Relaxed structures from a DFT study of one Pb atom on free-standing monolayer 1H-MoTe2 with two Te vacancies, one in each face and as close as they can be

They can include metastable forms and reference structures, such as a clean host or a free molecule. Learned potentials proposed many of the starting structures, and made any amorphous part.

A slab (Mo21PbTe40), relaxed in r2SCAN+rVV10:
62
Lattice="15.928 3.0653 0 -10.6187 12.2614 0 0 0 18" pbc="T T F"
Te 5.29 3.04 6.847
Te 0 6.14 6.847
Te 3.527 6.102 6.849
Te 7.093 6.104 6.844
Te 10.662 6.108 6.842
Te -5.355 9.207 6.842
Te 5.305 9.172 6.824
Te 0.015 12.275 6.84
Te -1.699 2.998 6.865
Te 1.704 2.993 6.87
Te 8.919 3.06 6.863
Te 12.652 3.071 6.921
Te -3.536 6.12 6.856
Te -1.785 9.211 6.856
Te 1.78 9.214 6.861
Te 8.835 9.198 6.857
Te -7.339 12.265 6.916
Te -3.601 12.273 6.872
Te 3.607 12.326 6.88
Te 6.991 12.33 6.889
Mo 5.204 1.027 8.645
Mo 3.516 4.049 8.641
Mo -3.507 4.053 8.641
Mo 7.09 4.061 8.638
Mo 10.724 4.09 8.643
Mo 5.311 7.132 8.635
Mo 8.869 7.132 8.637
Mo -5.316 7.162 8.64
Mo -1.764 7.156 8.646
Mo 1.767 7.154 8.645
Mo -3.584 10.212 8.644
Mo -0.002 10.242 8.643
Mo 3.589 10.22 8.638
Mo 7.026 10.21 8.636
Mo -1.762 13.27 8.643
Mo 1.306 1.009 8.671
Mo -0.002 4.108 8.666
Mo 14.628 4.079 8.674
Mo -7.135 10.178 8.661
Mo 1.808 13.233 8.658
Mo 5.289 13.557 8.65
Te 5.299 3.05 10.435
Te 8.909 3.063 10.417
Te 12.614 3.07 10.375
Te -3.538 6.118 10.428
Te 3.535 6.105 10.429
Te 7.092 6.107 10.427
Te 10.651 6.116 10.438
Te -1.785 9.212 10.431
Te 1.784 9.217 10.426
Te 5.308 9.165 10.444
Te 8.832 9.196 10.419
Te -7.303 12.273 10.381
Te -3.598 12.271 10.418
Te 3.615 12.31 10.421
Te 6.982 12.311 10.414
Te -1.708 3.032 10.465
Te 1.712 3.031 10.46
Te -0.001 6.161 10.457
Te -5.339 9.194 10.453
Te 0.003 12.267 10.456
Pb -0.006 0.014 11.176

A slab (Mo21PbTe40), relaxed in r2SCAN+rVV10:
62
Lattice="15.928 3.0653 0 -10.6187 12.2614 0 0 0 18" pbc="T T F"
Te -1.695 2.911 6.041
Te 1.695 2.961 6.036
Te 5.301 3.063 6.034
Te 8.891 3.078 6.044
Te 12.567 3.083 6.043
Te -3.542 6.099 6.034
Te -0.012 6.126 6.017
Te 3.517 6.096 6.045
Te 7.077 6.137 6.039
Te 10.633 6.129 6.02
Te -5.349 9.21 6.007
Te -1.786 9.213 6.033
Te 1.782 9.226 6.044
Te 5.292 9.209 6.034
Te 8.806 9.232 6.04
Te -3.592 12.284 6.038
Te -0.007 12.286 6.018
Te 3.576 12.375 6.028
Te -7.282 12.319 6.104
Te 6.911 12.412 6.112
Mo 1.321 0.959 7.833
Mo 5.263 1.055 7.84
Mo 14.56 3.852 7.805
Mo 3.515 4.027 7.831
Mo -0.007 4.077 7.817
Mo 7.084 4.09 7.83
Mo 10.697 4.105 7.818
Mo 12.412 7.088 7.814
Mo -5.326 7.169 7.815
Mo -1.773 7.15 7.815
Mo 1.749 7.151 7.823
Mo 5.29 7.153 7.831
Mo 8.858 7.165 7.826
Mo -7.101 10.228 7.814
Mo -3.584 10.229 7.815
Mo 7.021 10.237 7.841
Mo -0.006 10.251 7.82
Mo 3.567 10.272 7.831
Mo -1.778 13.281 7.826
Mo 1.772 13.296 7.82
Mo 5.104 13.707 7.833
Te -7.296 12.316 9.527
Te 6.907 12.425 9.517
Te -1.697 2.906 9.58
Te 1.683 2.976 9.619
Te 5.308 3.078 9.632
Te 8.902 3.079 9.604
Te 12.574 3.087 9.584
Te -3.539 6.097 9.594
Te -0.02 6.125 9.618
Te 3.51 6.098 9.611
Te 7.082 6.139 9.617
Te 10.644 6.127 9.617
Te -5.338 9.203 9.618
Te -1.788 9.208 9.6
Te 1.772 9.224 9.605
Te 5.28 9.197 9.632
Te 8.828 9.223 9.615
Te -3.573 12.271 9.616
Te -0.003 12.283 9.624
Te 3.56 12.376 9.628
Pb -7.93 10.69 11.993

A slab (Mo21PbTe40), relaxed in r2SCAN+rVV10:
62
Lattice="15.928 3.0653 0 -10.6187 12.2614 0 0 0 18" pbc="T T F"
Te -1.665 3.151 7.094
Te 1.736 3.183 7.126
Te 1.579 9.135 7.104
Te 8.997 9.105 7.106
Te 5.307 3.127 7.218
Te 8.931 3.087 7.229
Te -3.513 6.136 7.21
Te 10.72 6.089 7.216
Te -0.027 6.191 7.193
Te 3.543 6.196 7.206
Te 7.109 6.166 7.216
Te -5.319 9.213 7.19
Te -1.861 9.234 7.194
Te -0.125 12.246 7.155
Te 3.317 12.172 7.185
Te 7.229 12.191 7.165
Te -3.644 12.32 7.209
Te 12.734 3.098 7.309
Te 5.291 9.323 7.294
Te -7.299 12.383 7.263
Mo 5.214 1.098 9
Mo 1.465 1.355 9
Mo -3.44 4.084 9
Mo 7.12 4.124 9
Mo 10.77 4.075 9
Mo 0.009 4.176 9
Mo 3.512 4.16 9
Mo 14.573 4.451 9
Mo -5.301 7.141 9
Mo -1.787 7.205 9
Mo 1.73 7.191 9
Mo 5.316 7.192 9
Mo 8.927 7.155 9
Mo 3.149 10.096 9
Mo 7.417 10.112 9
Mo -0.088 10.202 9
Mo -7.032 10.269 9
Mo -3.606 10.257 9
Mo 5.266 11.63 9
Mo 1.573 13.218 9
Mo -1.823 13.281 9
Pb 5.448 14.353 9
Te 12.734 3.098 10.691
Te 5.291 9.323 10.706
Te -7.299 12.383 10.737
Te 5.307 3.127 10.782
Te 8.931 3.087 10.771
Te -3.513 6.136 10.79
Te 10.72 6.089 10.784
Te -0.027 6.191 10.807
Te 3.543 6.196 10.794
Te 7.109 6.166 10.784
Te -5.319 9.213 10.81
Te -1.861 9.234 10.806
Te -0.125 12.246 10.845
Te 3.317 12.172 10.815
Te 7.229 12.191 10.835
Te -3.644 12.32 10.791
Te -1.665 3.151 10.906
Te 1.736 3.183 10.874
Te 1.579 9.135 10.896
Te 8.997 9.105 10.894

A slab (Mo21PbTe40), relaxed in r2SCAN+rVV10:
62
Lattice="15.928 3.0653 0 -10.6187 12.2614 0 0 0 18" pbc="T T F"
Te 12.291 2.953 7.111
Te 3.555 6.348 7.103
Te -3.427 12.139 7.108
Te 3.402 12.309 7.088
Te 8.786 3.041 7.212
Te 1.768 3.294 7.158
Te -3.526 5.992 7.219
Te 7.051 6.148 7.217
Te 10.607 6.084 7.214
Te 0.002 6.16 7.178
Te -5.262 9.096 7.156
Te -1.783 9.107 7.199
Te 1.744 9.246 7.206
Te 8.801 9.241 7.23
Te 5.292 9.309 7.205
Te -6.926 12.134 7.192
Te -0.067 12.207 7.187
Te -1.683 2.762 7.286
Te 5.196 3.013 7.291
Te 6.864 12.506 7.314
Pb 0.891 0.407 9
Mo 3.186 1.88 9
Mo 14.001 3.569 9
Mo 10.582 4.025 9
Mo 7.032 4.085 9
Mo -0.02 4.163 9
Mo 3.472 4.486 9
Mo 12.416 6.998 9
Mo -5.278 7.106 9
Mo -1.765 7.077 8.999
Mo 1.781 7.208 9
Mo 5.285 7.24 9
Mo 8.831 7.154 9
Mo -6.954 10.088 9
Mo -3.522 10.157 8.999
Mo -0.056 10.189 9
Mo 3.495 10.311 9
Mo 7.006 10.324 9
Mo -5.049 13.038 8.999
Mo -1.806 13.23 9
Mo 1.661 13.225 9
Mo 4.741 13.493 9
Te -1.683 2.762 10.713
Te 5.196 3.013 10.708
Te 6.864 12.506 10.685
Te 8.786 3.041 10.788
Te 1.768 3.293 10.841
Te -3.526 5.992 10.78
Te 7.051 6.148 10.782
Te 10.607 6.084 10.785
Te 0.002 6.16 10.821
Te -5.261 9.096 10.843
Te -1.783 9.107 10.8
Te 1.744 9.246 10.794
Te 8.801 9.241 10.769
Te 5.292 9.309 10.796
Te -6.926 12.134 10.808
Te -0.067 12.207 10.812
Te 12.291 2.953 10.889
Te 3.554 6.348 10.897
Te -3.427 12.139 10.891
Te 3.402 12.309 10.912
